Computed values

Formula  Symmetry  System  Functional  Remark  Result
gas-phase dissociation CH2FCN⁻ (much stretched) → CH2CN⁻ + F  -  parent molecule: fluoroacetonitrile  ωB97M-V//ωB97X-D3(BJ)  not checked against measurements  dissociation energy at 0 K 2.68 eV
a-SiO₂ (1 OH per 6 Si, Si₃₆O₇₅H₆ supercell)  -  one Ne atom, closest guest–host pair Ne···O at 2.52 Å, in one cell's bottleneck, bounded by a ring of 7 Si plus 7 O and centred 2.15 Å from the nearest atom of the glass without the guest  rev-vdW-DF2 on r2SCAN+rVV10 geometries  not checked against measurements; the glass is a bond-switching model  barrier to permeation (highest point of the easiest path through the glass, relative to the free gas) 0.34 eV; barrier to diffusion (highest point of the easiest path through the glass, relative to the lowest site) 0.44 eV
Si(100) 2×1 with both atoms of every dimer bearing one F  -  etch step (*Si)SiF3 + *Ge-F → *Si + *Ge + SiF4(g) (SiF4 leaving, with a neighbour's F; once the site has reacted with 2 F2; Ge in place of one of the site's Si neighbours), 1.18 nm² supercell  HSE06-D3(BJ)//r2SCAN+rVV10  r2SCAN+rVV10 missed its lab check on barriers  activation barrier 0.77 eV; reverse barrier (from the adsorbed products) 1.16 eV
initially unmodified, bare monoclinic HfO₂(-111) in which 6.9 O per square nanometre have each given way to 2 Br  -  1.31 nm² supercell  r2SCAN+rVV10  a rebuilt layer, which a real surface needn't reach; from a provisional projection  mean Br-Hf ICOHP (added Br bonded to 1 Hf) -5.44 eV; mean Br-Hf bond order ICOBI (added Br bonded to 1 Hf) 1.12
bilayer of WSSe (S-W-Se from the bottom) with its upper layer shifted 5/6 of the cell's long diagonal from AbA AbA stacking  -  sites lettered from the bottom, anions in capitals, AbA BcB is at 1/3  r2SCAN+rVV10  not checked against measurements  energy relative to AbA BcB stacking 45.07 meV per unit cell; interlayer spacing between the facing atomic planes 3.548 Å; electrostatic potential step (vacuum above minus below) 1387.1 mV
gas-phase dissociative ionization e⁻ + GeH2MeCl → GeH2Me⁺ + Cl + 2 e⁻  -  -  PBE0-D3(BJ)//ωB97X-D3(BJ)  not checked against measurements  thermochemical threshold energy at 0 K 11.53 eV
beta-trisilicon tetranitride  -  substitutional aluminum impurity at the silicon site (Al_Si), Q = 0, S = 1/2, point group ~Cs  r2SCAN on HSE06 geometries  -  net spin on all the Al atoms 0.00 electrons; net spin on all the N atoms 1.01 electrons; net spin on all the Si atoms -0.01 electrons
an isolated pair of neutral He and Mg atoms  -  lowest electronic state found, relative to the separate atoms  scalar-relativistic PBE0  not checked against measurements  interaction energy (2 Å apart) 0.682 eV; interaction energy (2.2 Å apart) 0.450 eV; interaction energy (2.4 Å apart) 0.292 eV; interaction energy (2.6 Å apart) 0.184 eV; interaction energy (2.8 Å apart) 0.113 eV; interaction energy (3 Å apart) 0.067 eV
bare a-InGaZnO₄  -  C atom (bonded to 3 H and Si; C-Si 1.85 Å) of intact adsorbed SiMe3(NHSiMe3), θ = 0.86 nm⁻²  PBEsol ΔSCF on r2SCAN+rVV10 geometries  not checked against measurements; one small patch, and a learned potential made the glass; a bond of the surface opens  core-level C 1s binding-energy shift (relative to C bonded to 3 H and Si in gaseous SiMe3(NHSiMe3)) -0.31 eV
the gas-phase ion-pair formation e⁻ + SiEt(NMe2)2 → SiEt(NMe2)⁺ + NMe2⁻ + e⁻  -  -  r2SCAN-D4//ωB97X-D3(BJ)  not checked against measurements  thermochemical threshold energy at 0 K 9.08 eV
anatase-type TiO₂ doped with 1 Ti-site Sr and 2 O-site F per 16 formula units  -  most stable configuration found, cell and ions fully relaxed, P-4m2 symmetry, ideal anatase axes (a ≤ b)  PBEsol on r2SCAN+rVV10 geometries  not checked against measurements  mean Born effective charge of Ti along a 6.30 e; mean Born effective charge of Ti along b 6.30 e; mean Born effective charge of Ti along c 5.61 e; mean Born effective charge of Sr along a 2.49 e; mean Born effective charge of Sr along b 2.49 e; mean Born effective charge of Sr along c 2.81 e
zinc blende carborundum  -  substitutional zinc impurity at the carbon site (Zn_C), under the most favourable growth conditions for the dopant, Δμ_Zn = 0 eV and Δμ_C = -0.59 eV relative to the elemental phases  r2SCAN with HSE06 band edges  not converged with the cell's size; an unsure finite-size correction; not checked against measurements  formation energy with Fermi level at valence band top (charge +4) 2.86 eV; formation energy with Fermi level at valence band top (charge +3) 3.27 eV
SiCl₃(a) → SiCl₂(a) + Cl(a) on the Ru(0001) facet  -  -  RPBE//rev-vdW-DF2  -  activation barrier from the adsorbed reactant 0.21 eV
HfSiO4  I41/amd  interstitial Cl  DD-RSH-CAM  a lower state may be missing; the guest may have taken a host atom's site; this method missed its lab check  transition level above valence band (-1/-3) 7.18 eV; transition level below conduction band (-1/-3) 1.68 eV
a free-standing (011) film of 8 cation layers cut from antipolar orthorhombic (Pbca) ZrO2  -  indexed on a 10.1 × 5.3 × 5.1 Å cell, with 3 H2O taken up on each face per 74 Å² cell  PBEsol on r2SCAN+rVV10 geometries  the same calculation in r2SCAN+rVV10 missed its lab check  surface energy (mean of both faces, relative to the crystal and free H2O at 0 K) 0.48 J/m2; energy change from the bare film (per H2O taken up, negative if favorable) -1.749 eV
one nitrogen atom introduced into the amorphous W₂N structure  -  in one cell, at the most stable site, with nearby atoms W 2.09, W 2.09, W 2.09, W 2.14, W 2.19 Å away  r2SCAN meta-GGA  a learned potential made the glass  Bader charge of N -1.51 e; rough partial volume of N 4.9 Å³; largest displacement of a host atom (one of W) 0.84 Å
the reaction CH3OH* → CH2OH* + H* on Mo(110) precovered with 2.3 (Cp) per nm²  -  1.75 nm² cell  harmonic transition-state theory on RPBE//rev-vdW-DF2  any barrier to entering the layer is left out  log10 of the reaction probability per collision from the gas (300 °C, if the layer doesn't block it) -12.5
α-germanium(II) telluride  -  argon interstitial (Arᵢ)  DD-RSH-CAM  the carriers may be the host's own; a charge may not be stable; a lower state may be missing; the guest may have taken a host atom's site; this method missed its lab check  highest stable charge 0.00 e; lowest stable charge -2 e
an extra La atom in amorphous silicon oxycarbide with 9% C and no H  -  mean over cells' lowest sites  PBEsol on r2SCAN geometries  not checked against measurements; the glass is a bond-switching model  transition level above valence band (+1/0) 3.82 eV
nickel monoaluminide  Pm-3m, no. 221  Al-rich by 0.2 at.%  r2SCAN + transition-state theory with r2SCAN vibrations  this method missed its lab check on diffusion in compounds; a lower path may exist  Arrhenius activation energy at 300 °C of the net-transport (not tracer) diffusivity of Al 3.44 eV; log10 of the net-transport (not tracer) diffusivity of Al in cm²/s at 100 °C -47.7; log10 of the net-transport (not tracer) diffusivity of Al in cm²/s at 300 °C -31.6; log10 of the net-transport (not tracer) diffusivity of Al in cm²/s at 400 °C -27.1; prefactor of the net-transport (not tracer) diffusivity of Al 0.04 cm²/s; activation volume of the net-transport (not tracer) diffusivity of Al 1.35 atomic volumes
Si(OSiH₃)(OH)₂–OSiH₃ + H2O (aqueous Si–O cleavage assisted by H₃PO₄, SiO₂ cluster model)  -  extra explicit waters: 3, etchant: 1 M, mechanism: associative, path: alternative to the lowest found  LC-ωPBE-D3(BJ)/SMD//B3LYP-D4  this method missed its lab check  Gibbs energy barrier at 25 °C (largest rise from the reactants or any minimum reached first) 84.0 kJ/mol
SiH2I2 adsorbed on Si/Ti-terminated C54-TiSi2(131) (axes a < b < c)  -  -  optB88-vdW//rev-vdW-DF2  the same calculation in rev-vdW-DF2 missed its lab check on binding energies; an adsorbate has partly split; some starts fell apart, so it may be short-lived  harmonic free energy of adsorption at 10 Pa (200 °C) -0.98 eV; harmonic free energy of adsorption at 10 Pa (300 °C) -0.72 eV; harmonic free energy of adsorption at 10 Pa (400 °C) -0.46 eV
gaseous SiH2(thf)  -  name: dihydrido(tetrahydrofuran)silicon  ωB97M-V without VV10//ωB97X-D3(BJ)  not checked against measurements  mean static electronic polarizability 13.5 Å³
adsorbate-free Rh(111)  -  O atom (bonded to H and C) of intact adsorbed EtCOOH, θ = 1.01 nm⁻²  PBEsol ΔSCF on r2SCAN+rVV10 geometries  not checked against measurements  core-level O 1s binding-energy shift (relative to O bonded to H and C in gaseous EtCOOH, after adding the adsorbate-free surface's work function) -1.71 eV